At the DFT (PBE) level, a two-dimensional structure of indium(II) sulfide shows an electron affinity of 4.65 eV.